## elemental silicon-I, point defect Mn_Si, charge +1, spin 1, about Td symmetry, nucleus: Si with 4 Si at 2.36 Å, 5.95 Å from the atom with the most spin, mean of 12 alike
hybrid DFT (HSE06) results
remark: may be spin-contaminated
spin density integrated over the atom's Voronoi cell: -0.025 electrons
atomic s spin population ρs (PAW sphere): -0.001 electrons
integrated p spin density inside the atomic PAW sphere: -0.011 electrons
integrated d spin density inside the atomic PAW sphere: -0.001 electrons